{"compound": "HfO2/SiO2 on Si(001)", "system": "O atom (bonded to 2 Si at 1.64 to 1.68 Å with an angle of 126°; 2.7 Å from the defect's centre; 1.8 Å into the amorphous SiO2 from the SiO2/HfO2 interface nearest the channel's lower face) at an O vacancy (charge 0; 1.3 Å into the amorphous SiO2 from the Si/SiO2 interface at the channel's lower face) in a stack", "method": "r2SCAN ΔSCF on HSE06 geometries", "remark": "atoms' shifts narrowly missed their lab check; one small model of the interface", "EB(O 1s) − mean EB(O 1s, interior of defect-free a-SiO2 on the upper channel face) [eV]": -0.15}
{"compound": "a-InGaZnO4 obtained at a quenching rate of 270 K ps⁻¹", "system": "O atom (of a hydroxyl; neighbours Ga at 1.85 Å (which has 4 O), In at 2.21 Å (5 O); H at 0.967 Å; 0.97 Å from the defect) at interstitial H (charge +1; as a hydroxyl; nearest metals Ga at 2.5 Å, In at 2.7 Å, Zn at 3.0 Å, In at 3.2 Å and Ga at 3.6 Å)", "method": "HSE06 ΔSCF on r2SCAN geometries", "remark": "a learned potential made the glass; without the cell's charged background, about 0.2 eV higher per unit of positive charge", "oxygen 1s core-level binding energy minus its mean value in the film without defects [eV]": 2.16}
{"compound": "a-GaZnO (Ga:Zn = 1:5)", "system": "O atom (of a hydroxyl; neighbours Zn at 1.94 Å (which has 4 O), Zn at 2.05 Å (4 O), Zn at 2.07 Å (4 O); H at 1.003 Å; 1.0 Å from the defect) at interstitial H (charge +1; as a hydroxyl; nearest metals Zn at 2.4 Å, Zn at 2.4 Å, Zn at 2.6 Å, Zn at 2.8 Å and Zn at 2.8 Å)", "method": "r2SCAN ΔSCF", "remark": "a learned potential made the glass; includes a lasting rearrangement of the glass; without the cell's charged background, about 0.2 eV higher per unit of positive charge", "oxygen 1s core-level binding energy minus its mean value in the film without defects [eV]": 1.59}
{"compound": "trimethylsilylated α-cristobalite SiO2(101) (2.4 OSiMe3/nm², 2.4 OH/nm²)", "system": "O atom (in O2; bonded to O, and to Si of the surface) of reacted O2 (turned into CH3O2 (with CH3 from the slab, on Si)), at a coverage of 0.61/nm²", "method": "PBEsol ΔSCF on r2SCAN+rVV10 geometries", "remark": "not checked against measurements; one of several forms of this termination; other products may be lower; less sure, as electrons probably drifted into a level that the hole pulls down", "oxygen 1s core-electron binding energy shift (ΔCEBE) from O bonded to 2 H in gaseous H2O [eV]": -1.93}
{"compound": "SiO2 layer on the (001) surface of silicon", "system": "O atom (bonded to 1 Si at 1.64 Å and 1 As at 1.80 Å with an angle of 134°; bonded to the added As; 1.9 Å into the amorphous SiO2 from the interface) at a Si dangling bond (backed by three O) with As in place of the Si (charge 0; 3.0 Å into the amorphous SiO2 from the interface) in a stack", "method": "PBEsol ΔSCF on HSE06 geometries", "remark": "atoms' shifts narrowly missed their lab check; one small model of the interface", "O 1s chemical shift from the average binding energy in the bulk-like region of the amorphous SiO2 in the absence of the defect [eV]": -1.14, "initial-state O 1s CLS vs. the mean line of the defect-free a-SiO2 interior [eV]": 0.02, "core-hole relaxation contribution to the O 1s chemical shift vs. the defect-free a-SiO2 interior average [eV]": -1.16}
{"compound": "amorphous 5:1:3 indium-gallium-zinc oxide", "system": "O atom (neighbours Zn at 1.92 Å (which has 4 O), Ga at 1.94 Å (5 O), In at 2.19 Å (5 O), In at 2.35 Å (6 O); 3.21 Å from the defect) at an O vacancy (charge +2; the missing O was bonded to 1 Ga and 2 Zn; nearest metals Zn at 2.4 Å, Ga at 2.5 Å, Zn at 2.7 Å, Zn at 3.0 Å and Zn at 3.4 Å)", "method": "r2SCAN ΔSCF", "remark": "not checked against measurements; a learned potential made the glass; includes a lasting rearrangement of the glass; without the cell's charged background, about 0.2 eV higher per unit of positive charge", "oxygen 1s core-level binding energy minus its mean value in the film without defects [eV]": 0.26}
{"compound": "Si0.75Ge0.25(001) channel strained to Si with HfO2/SiO2 as gate dielectric", "system": "O atom (bonded to 2 Si at 1.64 Å with an angle of 147°; 1.6 Å from the defect's centre; at the Si0.75Ge0.25/SiO2 interface at the channel's lower face) at a Si dangling bond (backed by two Ge and one O) (charge 0; spin moment 1 μB; 0.4 Å into the Si0.75Ge0.25 from the Si0.75Ge0.25/SiO2 interface at the channel's lower face) in a stack", "method": "HSE06 ΔSCF", "remark": "atoms' shifts narrowly missed their lab check; one small model of the interface; the alloy is an ordered stand-in; the mean of any spin-split line", "EB(O 1s) − mean EB(O 1s, interior of defect-free a-SiO2 on the upper channel face) [eV]": -1.30}
{"compound": "Si4O5N2 layer on the (001) surface of silicon", "system": "added O atom (bonded to 2 Si at 1.61 to 1.64 Å with an angle of 147°; 0.9 Å into the Si from the interface) at interstitial O (charge 0; 0.9 Å into the Si from the interface) in a stack", "method": "HSE06 ΔSCF", "remark": "atoms' shifts narrowly missed their lab check; one small model of the interface; includes this model's interface dipole", "O 1s chemical shift from the average binding energy in the bulk-like region of the amorphous Si4O5N2 in the absence of the defect [eV]": -1.09}
{"compound": "hydroxylated (-111) surface of monoclinic HfO2 with 2.3 terminal and 2.3 bridging OH groups per nm²", "system": "O atom (bonded to H and C; donating an H bond to O) of intact adsorbed EtCOOH, at a coverage of 0.76/nm²", "method": "PBEsol ΔSCF on r2SCAN+rVV10 geometries", "remark": "not checked against measurements; at best metastable, as a reacted form is lower", "core-level O 1s binding-energy shift (relative to O bonded to H and C in gaseous EtCOOH) [eV]": -1.86}
{"compound": "metal-insulator-metal stack (amorphous HfO2, TiN(001) electrodes, O excess of 5.2 atoms/nm²)", "system": "O atom (bonded to 2 Ti at 1.94 to 2.00 Å and 2 Hf at 2.54 to 2.56 Å; 1.9 Å into the amorphous HfO2 from the electrode's outer plane) in a stack", "method": "r2SCAN ΔSCF", "remark": "atoms' shifts narrowly missed their lab check; one small model of the interface; the stack has a lower, rebuilt form; the shift's zero is unsure by a few tenths of an eV", "O 1s binding energy shift relative to the average in amorphous HfO2 at 3 to 5.5 Å from the metal [eV]": -0.64}
{"compound": "m-HfO2(001) between two TaN(001) contacts", "system": "O atom (bonded to 3 Hf at 2.00 to 2.12 Å; 3.4 Å into the monoclinic HfO2(001) from the electrode's outer plane) in a stack", "method": "r2SCAN ΔSCF", "remark": "atoms' shifts narrowly missed their lab check; one small model of the interface; the stack has a lower, rebuilt form; the shift's zero is unsure by a few tenths of an eV", "O 1s binding energy shift relative to the average in monoclinic HfO2(001) at 3 to 5.5 Å from the metal [eV]": -0.38}
{"compound": "amorphous 10:1:1 indium-gallium-zinc oxide", "system": "O atom (neighbours Ga at 1.93 Å (which has 4 O), In at 2.02 Å (5 O), In at 2.09 Å (5 O); 2.4 Å from the defect) at an O vacancy holding two H (charge 0; as two H on metals; the missing O was bonded to 2 In, 1 Ga and 1 Zn; nearest metals Ga at 2.2 Å, Zn at 2.2 Å, In at 2.2 Å, In at 2.3 Å and In at 3.6 Å)", "method": "LAK ΔSCF on r2SCAN geometries", "remark": "not checked against measurements; a learned potential made the glass", "oxygen 1s core-level binding energy minus its mean value in the film without defects [eV]": -0.03}